HSE run on Al4Sb3As (space group P-43m), H on Sb's site, an ordered alloy (remark: a further charge may be stable) finished: highest stable charge = 2 e